Calculated properties

We ran HSE06 on Ba2AlNbO6 (Fm-3m) (+3% uniaxial strain along [111], other dimensions held) and found that its calculated band gap is 4.32 eV.